Calculations on a surface Co atom (bonded to 9 Co, and to B and Cl of the adsorbate; 0.1 Å above the adsorbate-free surface's top heavy atom; one of 3 alike) beside intact adsorbed BCl3 on Co(0001) (clean surface) (adsorbate coverage of 1.19 per nm²) with r2SCAN ΔSCF on r2SCAN+rVV10 geometries (remark: its lab check passed, but had no case like this; at best metastable, as a reacted form is lower; about the mean of a spin-split line) yield a core-level Co 2p3/2 binding-energy shift (relative to the substrate's own line) of -0.11 eV, an initial-state part of the Co 2p3/2 shift (relative to the substrate's own line) of -0.21 eV and a final-state (screening) part of the Co 2p3/2 shift (relative to the substrate's own line) of 0.10 eV.